DFT results

Calculations on Pb3SnTi2O9 [Pm] with GGA-PBEsol (remark: doubtful) yield an electron effective mass of 3.45 mₑ.
Calculations on yttrium scandium oxide (Y3ScO6) [R3] ((10-10) biaxial strain, ε = +0.5%) with GGA-PBEsol yield an electron effective mass of 0.65 mₑ.